## AgZnBi in C2/m, neutral Zn-on-Bi antisite, 24-atom cell
HSE06 results
density of states within about 0.4 eV of the Fermi level: 0.227 states/eV per atom

## TaNiTe2 (tantalum nickel telluride) in Pmna, no. 53, neutral interstitial Ni (Ni_i), 32-atom host supercell
rVV10 results
density of states within about 0.4 eV of the Fermi level: 0.508 states/eV per atom

## intermetallic Au2Cu2Sn in I4mm, no. 107, Pd replacing Au (Pd_Au) (10-fold site), 1 in every 10 substituted
N12 results
density of states within about 0.4 eV of the Fermi level: 0.311 states/eV per atom

## TaNb3AsP3 in Cm, no. 8, Ge replacing P (Ge_P) (site 5 of 6), 1 in every 12 substituted
r2SCAN+SOC results
density of states within about 0.4 eV of the Fermi level: 0.311 states/eV per atom

## IrGe4 (iridium germanide) in P3121, no. 152, Au replacing Ir (Au_Ir), 1 in every 6 substituted
r2SCAN+rVV10 results
density of states within about 0.4 eV of the Fermi level: 0.195 states/eV per atom

## intermetallic Ti4Mo3Al9 in P4/mmm, no. 123, neutral Ti vacancy defect (Vac_Ti) (site 3 of 3), 32-atom host supercell
HSE06 results
density of states within about 0.4 eV of the Fermi level: 0.419 states/eV per atom

## ZrMoSeTe3 in P3m1, neutral Zr vacancy, 24-atom cell
rVV10 results
density of states within about 0.4 eV of the Fermi level: 0.268 states/eV per atom

## Hf2PdSb3 (hafnium palladium antimonide) in P-4m2, no. 115, Au replacing Pd (Au_Pd), 1 in every 4 substituted
v2-sregTM results
density of states within about 0.4 eV of the Fermi level: 0.509 states/eV per atom